First-principles data

Calculations on the gas-phase reaction Ti(NEt2)4 + H2O → Ti(NEt2)3(OH) + HNEt2 with PBE0-D3(BJ) (remark: not checked against measurements; the barrier from the reactants' complex may be much higher) yield a single-step enthalpy barrier at 298 K from separated reactants of 0.2 kJ mol⁻¹ and a ΔS^‡ of the elementary step at 298 K and 1 bar, vs. separated reactants of -193 J/(mol K). Calculations on pseudomorphic Mo on single-layer WSe<sub>2</sub> with rev-vdW-DF2 (remark: the same calculation in r2SCAN+rVV10 missed its lab check on wetting) yield a differential formation energy per atom of monolayer 1, unstrained bulk metal reference (wetting if negative) of 3.63 eV, a layer 2 addition energy per atom, relative to the equilibrium bulk metal of -0.83 eV, a layer 3 addition energy per atom, relative to the equilibrium bulk metal of 1.25 eV, a change in surface energy on adding the first monolayer, relative to the bulk metal of 6.16 J m-2 and an average energy per atom to desorb the whole first monolayer as free atoms of 3.13 eV. With PBEsol ΔSCF on r2SCAN+rVV10 geometries, we obtain for an N atom (bonded to 2 C and Si, and to Co of the surface; one of 2 alike) of intact adsorbed SiMe2(NMe2)2 on adsorbate-free Co (0001) facet (areal coverage of 1.19 per square nanometer) (remark: its lab check passed, but had no case like this; the hole is probably overscreened in this small cell) an E<sub>B</sub>(N 1s) (E<sub>F</sub> = 0, calibrated to one experimental line) of 399.58 eV. Calculations on gaseous Ru(NH2)3 (name: triamidoruthenium) with ωB97M-V//ωB97X-D3(BJ) (remark: a ground state's spin is unsure) yield a change in cation energy upon geometry optimization from the neutral structure of -0.45 eV. With ωB97M-V//ωB97X-D3(BJ), we obtain for the gas-phase dissociation Ge(CH2tBu)Cl3 → Ge(CH2tBu)Cl2 + Cl (remark: not checked against measurements) a ΔE<sub>diss</sub>(0 K) of 3.97 eV. With one-shot HSE06 on r2SCAN+rVV10 orbitals and geometries, we obtain for a substrate-free film of 7 cation planes cut parallel to (100) from a halite-type MgO crystal (Fm-3m) (3×3 cell, bare, doped with 1 Ca for Mg per 79 Å² cell, dopants in the second cation layer) (remark: not checked against measurements) a solution energy (taking up rock-salt CaO and giving off rock-salt MgO) of 1.096 eV per Ca. Calculations on the BH⁻ + AsH<sub>3</sub>⁺ ion-pair channel of gas-phase BH(AsH<sub>3</sub>) under electron impact with r2SCAN-D4//ωB97X-D3(BJ) (remark: not checked against measurements; a ground state's spin is unsure; a species has a lower, rearranged form; the neutral has a lower form) yield a reaction threshold energy from thermochemistry at 0 K of 10.24 eV. With r2SCAN+rVV10, we obtain for the band of the bend of OH bonded to two Hf (the 2nd highest in wavenumber of 5 such; 2 modes per cell) at the reacting site after the step (O)2HfCl2* + H2O → (O)2HfCl(OH)* + HCl (earlier: HfCl4 binds at O-H and loses Cl as HCl, then the grafted group loses Cl as HCl to another O-H) on hydroxylated monoclinic HfO2(-111), with 2.3 terminal OH and 2.3 bridging OH per nm² (1.3 nm² cell) (remark: such values missed their lab check in r2SCAN+rVV10; the product may have lower forms) a harmonic wave number of the lowest-energy mode in the band of 924 cm⁻¹ and a ν̃_harm of the band's highest-wavenumber component of 929 cm⁻¹. With PBE0-D3(BJ)//ωB97X-D3(BJ), we obtain for gaseous Cu(OtBu) (name: (tert-butoxo)copper) (remark: not checked against measurements) an ionisation energy (vertical) of 8.10 eV, an ionization energy (adiabatic) of 7.93 eV, a vertical EA of 1.05 eV, an adiabatic electron affinity EA_ad of 1.12 eV and an anion vertical electron detachment energy (VEDE) of 1.24 eV. Calculations on the entrance complex for the NbBr<sub>4</sub> + CH<sub>3</sub>Br abstraction channel of the gas-phase NbBr<sub>5</sub> + CH<sub>3</sub> reaction (in the doublet electronic state) with ωB97X-D3(BJ) yield a scissile Nb–Br bond distance of 2.45 Å, a MBO(Nb–Br) for the bond broken during the reaction of 1.16, a separation of the carbon and bromine atoms between which the reaction forms a bond of 3.30 Å and a Mayer bond order for the carbon–bromine bond established in the course of the reaction of 0.00. With RPBE, we obtain for interstitial H in W (Im-3m) (in the lowest form on its migration path) (remark: the same calculation in PBEsol missed its lab check) an Ω<sub>rel</sub> of 2.8 Å^3. With HSE, we obtain for osmium dioxide (P4<sub>2</sub>/mnm, tetragonal) (cell and coordinates from the r²SCAN meta-GGA) a product of bulk resistivity and electron mean free path for current along a, with constant mean free path of 18.5 ×10⁻¹⁶ Ω m², a product of bulk resistivity and electron mean free path for current along c, with constant mean free path of 25.3 ×10⁻¹⁶ Ω m² and a ρλ product (constant mean free path, from the direction-averaged conductivity) of 20.3 ×10⁻¹⁶ Ω m². With HSE06 on r2SCAN geometries, we obtain for an O atom (neighbours Ga at 1.91 Å (which has 4 O), Ga at 1.94 Å (5 O), Ga at 1.96 Å (4 O); 2.39 Å from the defect) at an O vacancy (charge +1; the missing O was bonded to 2 Ga; nearest metals Ga at 1.7 Å, Ga at 1.9 Å, Ga at 3.0 Å, Ga at 3.5 Å and Ga at 3.6 Å) in amorphous Ga<sub>2</sub>O<sub>3</sub> (remark: a learned potential made the glass; this form is never the stable one in HSE06) a s-like net spin within the atom's PAW radius of 0.004 electrons and a l = 1 projected spin population in the atom's PAW augmentation sphere of 0.062 electrons. With scalar-relativistic PBE0, we obtain for an isolated pair of neutral B and La atoms (lowest electronic state found, head-on collision, by centre-of-mass energy) (remark: not checked against measurements) a r<sub>min</sub> at 1 eV of 1.587 Å, a r<sub>min</sub> at 3 eV of 1.502 Å, a r<sub>min</sub> at 10 eV of 1.329 Å, a r<sub>min</sub> at 30 eV of 1.124 Å, a r<sub>min</sub> at 100 eV of 0.865 Å and a r<sub>min</sub> at 300 eV of 0.627 Å. Calculations on an O atom (bonded to 1 In, 1 Ga and 1 Zn; 2.74 Å from the defect) at interstitial H (charge +1; as a hydroxyl; nearest metals In at 2.5 Å, In at 2.6 Å, In at 2.7 Å, Zn at 2.9 Å and Ga at 3.2 Å) in reduced-density amorphous InGaZnO<sub>4</sub> (ρ = 4.75 g cm⁻³) with HSE06 on r2SCAN geometries (remark: such values missed their lab check; a learned potential made the glass) yield a C_Q(¹⁷O) of 5.69 MHz. Calculations on Sc-doped rutile TiO<sub>2</sub> with 2 Sc replacing Ti and 1 O vacancy per 8 formula units (lowest-energy ordering found, stress-free Imm2 structure, ideal rutile setting with a ≤ b) with LDA (remark: the same calculation in r2SCAN+rVV10 missed its lab check; undoped rutile TiO2 comes out much too soft) yield a soft phonon frequency for polarization along a of 225 cm⁻¹, a soft-mode frequency along the b axis of 225 cm⁻¹, a soft-mode frequency (E ∥ c) of 275 cm⁻¹, a ratio of the soft-mode dielectric strength to the ionic permittivity along a of 0.39, a soft-mode fraction of the ionic dielectric constant along b of 0.39 and a relative contribution of the soft mode to the lattice dielectric constant along c of 0.50. With PBE0-D3(BJ), we obtain for gaseous V(iPr)Cl3 an interatomic distance between the central vanadium atom and the carbon atom of the ligand of 1.973 Å, a smallest V-Cl interatomic distance, central atom to ligand of 2.140 Å, a max. V-Cl bond length (central atom to ligand) of 2.157 Å, an IAO net atomic charge on the central vanadium atom of 1.19 e and a q<sub>Bader</sub>(V), central atom of 1.78 e. With optB88-vdW//rev-vdW-DF2, we obtain for detachment of acac from SiH<sub>3</sub> in SiH<sub>3</sub>OC(CH<sub>3</sub>)(CHC(CH<sub>3</sub>)(O))* on Ru(0001), with both fragments remaining adsorbed (acac: acetylacetonate) (remark: the same calculation in rev-vdW-DF2 missed its lab check; it probably has a faster way to split; only an estimate, as no saddle converged; a reactant or product has no intact minimum) a transition-state energy relative to the gas-phase reactant of -2.95 eV. Calculations on the surface reaction CH<sub>3</sub>O_ads → HCHO_ads + H_ads on RhAl(110), Al/Rh termination with rev-vdW-DF2 (remark: this method missed its lab check) yield an E<sub>a</sub> from the adsorbed reactant of 0.99 eV. With LAK on r2SCAN geometries, we obtain for GaAs (F-43m) at a substitutional Si doping level of 8.1×10²⁰ cm⁻³ (Ga-site dopant fraction x = 3.7%) (periodically repeated neutral dopants, lattice constants fixed at the undoped r2SCAN values, no SOC) (remark: the same calculation in HSE06 missed its lab check) a Burstein–Moss shift of the undoped host at the same electron concentration in the rigid-band approximation of 0.661 eV, a Drude effective mass of the dopant-free host with as many conduction electrons, modelled with rigid bands of 0.217 mₑ and a rigid-band unscreened plasma energy of the pristine host at equal electron density of 2.27 eV. With r2SCAN on r2SCAN+rVV10 geometries, we obtain for one triplet O2 molecule in Si<sub>32</sub>P<sub>4</sub>O<sub>74</sub> supercell representing PSG with Si/P = 8 (bottleneck in one amorphous cell, ringed by 9 Si, 1 P and 10 O atoms, centred 2.18 Å from the closest atom of the unperturbed matrix, shortest contact d(O–O) = 2.55 Å) (remark: not checked against measurements; the glass is a bond-switching model; the search can miss sites where the gas takes an electron or reacts) an overall permeation barrier along the optimal minimum-energy path (MEP) through the glass, referenced to the isolated gas species of 0.79 eV and a diffusion barrier (highest point on the lowest-barrier path through the glass, relative to the lowest-energy site) of 0.86 eV. Calculations on the removal of one chlorine atom from an isolated GeCl<sub>2</sub>(OH)<sub>2</sub> molecule to leave GeCl(OH)<sub>2</sub> with CCSD(T)//ωB97X-D3(BJ) (remark: not checked against measurements) yield a ΔE<sub>diss</sub>(0 K) of 4.04 eV. With scalar-relativistic r2SCAN, we obtain for an isolated pair of neutral Zn and La atoms (lowest electronic state found, relative to the separate atoms) (remark: not checked against measurements) an interaction energy at a separation of 0.3 Å of 9987.4 eV, an interaction energy at a separation of 0.35 Å of 6735.9 eV, an interaction energy at a separation of 0.4 Å of 4687.2 eV, an interaction energy at a separation of 0.45 Å of 3279.0 eV, an interaction energy at a separation of 0.5 Å of 2355.1 eV and an interaction energy at a separation of 0.6 Å of 1309.5 eV. Calculations on a free-standing (110) nanofilm (thickness 0.76 nm) of copper (Fm-3m, cubic) (6 atomic layers thick, top surface covered by an ordered oxygen overlayer at 5.5 atoms nm⁻²) with PBEsol on rescaled r2SCAN geometries (remark: not checked against measurements) yield an adsorption energy per O atom relative to ½ O<sub>2</sub> (negative = bound, no ZPE) of -1.68 eV. Calculations on a Sb substitutional on Si (Sb<sub>Si</sub>) in titanium disilicide (Fddd, orthorhombic) (axes labelled so that c > b > a) with RPBE + defect scattering theory (remark: not checked against measurements) yield an isotropic average of the dilute-limit defect resistivity per at.% of 1.38 μΩ cm per at.%. With rev-vdW-DF2, we obtain for Mo(110) slab with a BH adsorbate layer (surface cell area 1.12 nm²) (remark: at best metastable in rev-vdW-DF2) a work function at a coverage of 23.2 per nm² of 4.62 eV and a layer-averaged Bader charge of the adsorbates at a surface density of 23.2 nm⁻² of -0.24 e. With HSE06-D3(BJ)//r2SCAN+rVV10, we obtain for the reaction O-[C4H12NSi]* + Hf(NMe2)4 → O-Hf(NMe2)3* + [C4H12NSi]NMe2 (Hf(NMe2)4 = tetrakis(dimethylamido)hafnium) at a full inhibitor layer of bis(dimethylamino)dimethylsilane (bound by SiMe2(NMe2)2 + H* → SiC4H12N* + C2H7N; 1.4 per nm²), less one molecule per cell, on Cu2O(100) with 5.6 bridging OH per nm² (a model of copper's native oxide) (1.43 nm² cell) (remark: not checked against measurements) an energy of the transition state with respect to the separated reactants of 0.32 eV, an activation barrier from the adsorbed state of 1.96 eV, a reaction energy with the products still adsorbed, referenced to the separated reactants of 0.02 eV and a reaction energy from the separated reactants to the separated products of -0.57 eV. Calculations on a H–H defect pair (H<sub>i</sub>–H<sub>i</sub>) in 2H-molybdenum disulfide (P6<sub>3</sub>/mmc, hexagonal) (2H polytype, at the measured lattice, charge 0, atom: Mo with 6 S at 2.38 to 2.41 Å, 4.7 Å from the defect) with HSE06 ΔSCF on r2SCAN geometries (remark: such values missed their lab check, which had only other elements) yield a Mo 3d core-level shift (CLS) referenced to the ideal bulk crystal of -0.03 eV. Calculations on the fragmentation of gas-phase Sn(GeH<sub>3</sub>)Cl<sub>3</sub>⁺ to GeH<sub>3</sub>⁺ and neutral SnCl<sub>3</sub> with ωB97M-V//ωB97X-D3(BJ) (remark: not checked against measurements) yield a dissociation energy at 0 K of 0.71 eV. With ωB97X-D3(BJ), we obtain for gaseous In(NHMe) (name: (methylamido)indium) an In–N distance of 2.069 Å. With transition-state theory on optB88-vdW//r2SCAN+rVV10, we obtain for the reaction MoO2Cl2 → MoO2Cl* + Cl* at a full inhibitor layer of aniline (bound by aniline → aniline*; 1.8 per nm²) on bare (111) face of platinum (1.67 nm² supercell, gas pressure 10 Pa) (remark: not checked against measurements; an unconfirmed saddle; the product can fall back, so it assumes a further step that takes 1 s; with estimated vibrations) a log10 of the net rate per site in s⁻¹ at 250 °C, ignoring competing reactions of 2.0, a log10 of the net rate per site in s⁻¹ at 400 °C, ignoring competing reactions of -1.4 and a log10 of the net rate per site in s⁻¹ at 550 °C, ignoring competing reactions of -3.5. With B3LYP-D4/C-PCM, we obtain for the seventh transition state in the aqueous cleavage of the Si-N bond of Si(NH2)2F-N(SiH3)2 (a cluster model of silicon nitride) by water (3 further explicit waters, in pure water, associative path; at this point: Si-N breaks) a length of the Si–N bond to the leaving group of 2.417 Å and a magnitude of the imaginary vibrational frequency of 88 cm⁻¹.